With rev-vdW-DF2, we obtain for Co(acac)2 adsorbed on Si-terminated CoSi2(111) precovered with 4.0 CH3 per nm² (1.49 nm² cell, acac: acetylacetonate) (remark: the surface itself rearranges) a longest Co–O bond in the adsorbed species of 1.92 Å and a longest C–O bond in the adsorbed species of 1.51 Å.